* ordered Sn0.5Ge0.5As (space group I-42d): DFT (LDA) atomic volume 23.2 Å³ per atom
* FInMoO4 (space group C2/m), +3% axial strain in the [001] direction: DFT (r2SCAN) atomic volume 17.3 Å³ per atom